K3Ta3O6(BO3)2 (space group P-62m), (0001) surface by r²SCAN -> surface energy 1.00 J/m²
Sr2Y6SbSe7 (space group Fm-3m), (100) surface by PBEsol -> surface energy 0.54 J/m²
(201)-oriented Cs₂Ge₂Te₅ surface (space group P2₁3) by r2SCAN+rVV10 (remark: perhaps lowered by a distortion) -> surface energy 0.23 J/m²
(ClO2)PF6 (space group C2/c), (20-1) surface by r2SCAN+rVV10 (remark: perhaps lowered by a distortion) -> surface energy 0.29 J/m²
pyrite-type MgTe2 (space group Pa-3), (210) surface by r²SCAN -> surface energy 0.40 J/m²
(110)-oriented Zn₂GaPN₄ surface (space group I4̄) by r²SCAN -> surface energy 2.78 J/m²
(102)-oriented Pd₅Si₃ surface (space group Amm2) by r²SCAN -> surface energy 1.23 J/m²
(211)-oriented Na₁₂MgZn₁₂In₄Ge₁₆ surface (space group I4̄3m) by r²SCAN -> surface energy 0.26 J/m²
SrTiO3 (space group R3c), (01-12) surface by r²SCAN (remark: may be polar) -> surface energy 1.27 J/m²
(201)-oriented Li₅SiSb₄ surface (space group P4/m) by r²SCAN (remark: perhaps lowered by a distortion) -> surface energy 0.36 J/m²
Hg3UO6 (space group R-3), (10-10) surface by r²SCAN -> surface energy 0.41 J/m²
(011̄5)-oriented MnNi₄Ga₂Al surface (space group R3̄m) by r²SCAN -> surface energy 1.73 J/m²
(213̄0)-oriented 4H-GaP surface by r²SCAN -> surface energy 0.91 J/m² [measured: GaP (F-43m): surface energy 2.6 J/m² (single crystal, (100) face, indentation bend fracture)]
(130)-oriented Zn₇GaCrSn₃ON₁₁ surface (space group Pmn2₁), no spin by r²SCAN (remark: may be polar) -> surface energy 1.33 J/m²
(102)-oriented AgZn₂BO₄ surface (space group I4̄2m) by r²SCAN -> surface energy 0.93 J/m²
(110)-oriented Be₃CrN₄ surface (space group P4̄3m), no spin by r²SCAN -> surface energy 2.26 J/m²
(101̄4)-oriented MnFeTi₂O₆ surface (space group R3) by r²SCAN -> surface energy 1.21 J/m²
Sc2Sb3Te (space group P4mm), (001) surface by r²SCAN -> surface energy 0.38 J/m²
(102)-oriented SrMg₂Pd₂ surface (space group I4/mmm) by r²SCAN -> surface energy 0.93 J/m²
LiAlSi5 (space group Cmc21), (001) surface by r²SCAN (remark: may be polar) -> surface energy 0.77 J/m²
KInSb4 (space group C2), (11-2) surface by r2SCAN+rVV10 (remark: may be polar) -> surface energy 0.39 J/m²
(101̄7)-oriented ordered In₀.₅Ga₀.₅S surface (space group P6₃mc) by r2SCAN+rVV10 (remark: may be polar) -> surface energy 0.73 J/m²
(110)-oriented NaAgIn₂S₄ surface (space group Imma) by r²SCAN -> surface energy 0.36 J/m²
AlVS4 (space group I222), (110) surface by r2SCAN+rVV10 -> surface energy 0.14 J/m²